Simulation summary

crystal	method	remark	result
dissociation of adsorbed Ru(CH2CCH2) into Ru* and CH2CCH2* on Ru(0001)	harmonic transition-state theory on r2SCAN+rVV10//rev-vdW-DF2	the same calculation in rev-vdW-DF2 missed its lab check on barriers	log10(k1/s⁻¹), forward step, T = 200 °C 9.5; log10(k1/s⁻¹), forward step, T = 300 °C 10.2; log10(k1/s⁻¹), forward step, T = 400 °C 10.7; base-10 logarithm of the per-site reverse rate constant in s⁻¹ at 300 °C and unit coverages 9.6
reaction CH2* + O* → CH* + OH* on the Mo(321) surface	harmonic transition-state theory on r2SCAN+rVV10//rev-vdW-DF2	the same calculation in rev-vdW-DF2 missed its lab check on barriers	log10 of the forward rate constant in s⁻¹ at 200 °C, per site at unit coverages 2.4; log10 of the forward rate constant in s⁻¹ at 300 °C, per site at unit coverages 4.2; log10 of the forward rate constant in s⁻¹ at 400 °C, per site at unit coverages 5.4; base-10 logarithm of the per-site reverse rate constant in s⁻¹ at 300 °C and unit coverages 5.5